compound  symmetry  method  E_form [eV per atom]  measured
GdAg2  I4/mmm  optB88-vdW  -0.33  -
calcium zinc oxysulfide  P63mc  vdW-DF2  -2.12  -
NaCl-type lutetium mononitride  -  revPBE  -1.60  formation enthalpy = -339 kJ/mol, or -1.76 eV/atom (rock salt)
RTA (rubidium titanyl arsenate)  -  DFT (PBE)  -2.13  -